With transition-state theory on r2SCAN+rVV10, we obtain for the reaction PH3(g) → PH2* + H* (dissociative adsorption) at the two atoms of one dimer (bare Si and bare Si) on clean Si(001)-(2×1) with one subsurface Sn atom just below the reaction site (lateral cell area of 2.36 nm²) (remark: this method missed its lab check on barriers) a common logarithm of the barrier-crossing frequency per free site, in s⁻¹, from the gas at 1 Torr and 800 °C of 4.7 and a common logarithm of the barrier-crossing frequency per free site, in s⁻¹, from the gas at 1 Torr and 1000 °C of 4.4. With transition-state theory on rev-vdW-DF2//r2SCAN+rVV10, we obtain for the reaction SiH2Cl2(g) → SiH2Cl* + Cl* (dissociative adsorption; SiH2Cl goes to the Ge atom and Cl to the Si atom) at the two atoms of one dimer (bare Si and bare Ge) on otherwise H-covered Si0.75Ge0.25(001)-2×1, strained to the lattice of Si (−1.0%) (2.36 nm² cell) (remark: r2SCAN+rVV10 missed its lab check on barriers; a barrierless path may exist; one random arrangement of the alloy) a common logarithm of the barrier-crossing frequency per free site, in s⁻¹, from the gas at 1 Torr and 400 °C of 1.8, a common logarithm of the barrier-crossing frequency per free site, in s⁻¹, from the gas at 1 Torr and 600 °C of 1.7, a common logarithm of the barrier-crossing frequency per free site, in s⁻¹, from the gas at 1 Torr and 800 °C of 1.7, a common logarithm of the barrier-crossing frequency per free site, in s⁻¹, from the gas at 1 Torr and 1000 °C of 1.7, a log10 of the surface reaction rate constant in s⁻¹, starting from the adsorbed state, at 400 °C of 10.2 and a log10 of the surface reaction rate constant in s⁻¹, starting from the adsorbed state, at 600 °C of 10.6. Calculations on the etch step (*N)2(*NH)Si(NH2) + HF(g) → (*N)(*NH)SiF(NH2) + *NH (HF breaking the Si-N back bond (to *N)) on β-Si3N4(0001) with 6.0 NH2 and 6.0 NH per nm² (1.50 nm² cell) with transition-state theory on rev-vdW-DF2//r2SCAN+rVV10 (remark: r2SCAN+rVV10 missed its lab check on barriers; a higher saddle may lie on the way) yield a log10 of the gas-surface reaction rate per open site in s⁻¹ at 1 Torr and 250 °C, gas phase as the initial state of -8.9, a log10 of the gas-surface reaction rate per open site in s⁻¹ at 1 Torr and 600 °C, gas phase as the initial state of -4.4, a log10 of the surface reaction rate constant in s⁻¹ at 25 °C, from the adsorbed state of -19.1, a log10 of the surface reaction rate constant in s⁻¹ at 250 °C, from the adsorbed state of -5.6 and a log10 of the surface reaction rate constant in s⁻¹ at 600 °C, from the adsorbed state of 1.7. With transition-state theory on HSE06-D3(BJ)//r2SCAN+rVV10, we obtain for the reaction SiH3CH3(g) → SiH3* + CH3* (dissociative adsorption) at two neighbouring atoms of a step's edge (bare Si and bare Si) on otherwise H-passivated Si(001)-2×1 surface with non-rebonded SB steps (lateral cell area of 4.73 nm²) (remark: r2SCAN+rVV10 missed its lab check on barriers; a spin crossing wasn't calculated) a common logarithm of the barrier-crossing frequency per free site, in s⁻¹, from the gas at 1 Torr and 400 °C of -3.5, a common logarithm of the barrier-crossing frequency per free site, in s⁻¹, from the gas at 1 Torr and 600 °C of -2.2, a common logarithm of the barrier-crossing frequency per free site, in s⁻¹, from the gas at 1 Torr and 800 °C of -1.4, a common logarithm of the barrier-crossing frequency per free site, in s⁻¹, from the gas at 1 Torr and 1000 °C of -0.8, a log10 of the surface reaction rate constant in s⁻¹, starting from the adsorbed state, at 400 °C of 3.5 and a log10 of the surface reaction rate constant in s⁻¹, starting from the adsorbed state, at 600 °C of 5.2. With transition-state theory on r2SCAN+rVV10, we obtain for the reaction In(CH3)3(g) → In(CH3)2* + CH3* (dissociative adsorption; In(CH3)2 goes to the P atom and CH3 to the In atom) at the two atoms of one dimer (bare In and bare P) on clean InP(001)-(2×4) with surface heterodimers (lateral cell area of 2.77 nm²) (remark: this method missed its lab check on barriers) a common logarithm of the barrier-crossing frequency per free site, in s⁻¹, from the gas at 1 Torr and 550 °C of 4.2, a common logarithm of the barrier-crossing frequency per free site, in s⁻¹, from the gas at 1 Torr and 700 °C of 3.7, a log10 of the surface reaction rate constant in s⁻¹, starting from the adsorbed state, at 400 °C of 10.6, a log10 of the surface reaction rate constant in s⁻¹, starting from the adsorbed state, at 550 °C of 10.9 and a log10 of the surface reaction rate constant in s⁻¹, starting from the adsorbed state, at 700 °C of 11.2. With transition-state theory on HSE06-D3(BJ)//r2SCAN+rVV10, we obtain for the reaction SiH2Cl2(g) + H* → SiH2Cl* + HCl(g) (exchange with a surface group; the two bonds swap partners) at a surface C atom at a step's edge on hydrogen-terminated 4H-SiC (0001) with bilayer-height steps (lateral cell area of 2.62 nm²) (remark: not checked against measurements) a common logarithm of the barrier-crossing frequency per free site, in s⁻¹, from the gas at 1 Torr and 1100 °C of -7.1, a common logarithm of the barrier-crossing frequency per free site, in s⁻¹, from the gas at 1 Torr and 1350 °C of -5.3, a common logarithm of the barrier-crossing frequency per free site, in s⁻¹, from the gas at 1 Torr and 1600 °C of -4.0, a log10 of the surface reaction rate constant in s⁻¹, starting from the adsorbed state, at 1100 °C of 1.5 and a log10 of the surface reaction rate constant in s⁻¹, starting from the adsorbed state, at 1350 °C of 3.3. Calculations on the reaction SiH4(g) → SiH3* + H* (dissociative adsorption; SiH3 goes to the Ge atom and H to the Ga atom) at the two atoms of one dimer (bare Ge and bare Ga) on clean Ge(001) 2×1 (lateral cell area of 2.56 nm²) with transition-state theory on r2SCAN+rVV10 (remark: this method missed its lab check on barriers) yield a common logarithm of the barrier-crossing frequency per free site, in s⁻¹, from the gas at 1 Torr and 300 °C of -0.6, a common logarithm of the barrier-crossing frequency per free site, in s⁻¹, from the gas at 1 Torr and 400 °C of 0.0, a common logarithm of the barrier-crossing frequency per free site, in s⁻¹, from the gas at 1 Torr and 500 °C of 0.4, a log10 of the surface reaction rate constant in s⁻¹, starting from the adsorbed state, at 300 °C of 5.9, a log10 of the surface reaction rate constant in s⁻¹, starting from the adsorbed state, at 400 °C of 6.8 and a log10 of the surface reaction rate constant in s⁻¹, starting from the adsorbed state, at 500 °C of 7.4. Calculations on the reaction PH3(g) → PH2* + H* (dissociative adsorption) at two atoms of one trimer (bare As and bare As) on clean (2×2)-reconstructed GaAs(111)B surface (lateral cell area of 1.66 nm²) with transition-state theory on rev-vdW-DF2//r2SCAN+rVV10 (remark: r2SCAN+rVV10 missed its lab check on barriers) yield a common logarithm of the barrier-crossing frequency per free site, in s⁻¹, from the gas at 1 Torr and 400 °C of -6.6, a common logarithm of the barrier-crossing frequency per free site, in s⁻¹, from the gas at 1 Torr and 550 °C of -4.8, a common logarithm of the barrier-crossing frequency per free site, in s⁻¹, from the gas at 1 Torr and 700 °C of -3.5 and a log10 of the surface reaction rate constant in s⁻¹, starting from the adsorbed state, at 400 °C of 1.4.